crystal & symmetry & case & method & E$_{f}$ [eV] \\
\hline
NiCu$_{5}$Al$_{2}$ & P4/mmm & neutral Cu-on-Al antisite (CuAl) (next to 8 Cu and 4 Ni), supercell size: 32 atoms, reference: pure elements & PET-OMAD-S (machine-learned potential) & 1.34 \\
Ga6Al2P5Sb3 & R3m & neutral P-on-Al antisite (site 2 of 2), 48-atom cell, from the pure elements & PET-OMAD-S (machine-learned potential) & 1.27 \\